DFT results

tetragonal Al₂PN (P4̄m2, no. 115)
functional: GGA-PBEsol
density of states within about 0.4 eV of the Fermi level: 0.146 states/eV per atom
shear modulus (Hill average): 59.73 GPa
Young's modulus (Hill average): 154.5 GPa
highest zone-centre vibration of the computed cell: 531.6 cm⁻¹
energy of mixing from AlP and AlN in the F-43m structure: 274.0 meV/atom
Poisson's ratio (Hill average): 0.293

cubic ordered AlSb₀.₇₅P₀.₂₅ (P4̄3m, no. 215)
functional: GGA-PBE
energy of mixing from AlSb and AlP in the F-43m structure: 53.85 meV/atom